r²SCAN+rVV10 predicts that Cs₃NiH₄F [P4/mmm] has a mean atomic volume of 21.0 A^3/atom.

r²SCAN+rVV10 gives LiY₃SiSe₆S [P2₁] a static dielectric constant of 15.6.

r²SCAN predicts that SbSeS [P3m1] has a mean atomic volume of 26.2 A^3/atom.

r²SCAN predicts that LiB₂C₂ [P3̄m1] has a formation energy of -0.04 eV/atom.

GGA-PBEsol predicts that Lu₂MgOs [P4/mmm] has a theoretical band-gap energy of 0.00 eV.

r²SCAN gives PdP₂Br₄ [Immm] a main component V_zz of the bromine EFG tensor of 63.69 10²¹ V/m², a Br quadrupolar asymmetry parameter η_Q of 0.13, a ⁷⁹Br NQR frequency of 238.3 MHz and a quadrupole coupling constant (QCC) of bromine-79 of 475.4 MHz.

r²SCAN predicts that TcAlGe [C2/m] has a hole DOS mass of 1.72 m₀, a VB1–VB2 splitting at the VBM of 0.55 eV, a minimum energy spacing between the highest and second-highest valence bands near the band edge of 0.43 eV, an electron–hole directional contrast of 20.4 and a mean effective mass m* of the heavier charge carrier of 0.58 m₀.

HSE predicts that NaAgCl₂ [P4/mmm] has a theoretical smallest direct gap of 4.90 eV.

GGA-PBEsol gives Pd5InP [P4/mmm] a net magnetization of 0.00 Bohr magnetons per atom.

r²SCAN gives LiScMg2Sn2 [Fdd2] a formation energy of -0.38 eV/atom.

a learned potential, on a structure that the potential relaxed and DFT didn't gives CsRuPt₃P₂ [P4/nmm] an equilibrium volume V_0 from ML force field relaxation only (no DFT relaxation) of 19.86 A^3/atom, a MLFF formation energy E_form of the MLFF-optimised structure without DFT re-optimisation of -0.446 eV/atom and a ML-potential decomposition energy (negative if stable, structure relaxed by the potential and not by DFT) of 9 meV atom⁻¹.

PBEsol, with the gap widened to HSE06's gives NaLi₂Sb [Fm3̄m] (carriers: electrons) an ion-clamped dielectric constant (E_g increased to the HSE06 value) of 8.1 and a static dielectric constant with the band gap corrected to the HSE06 value of 15.8.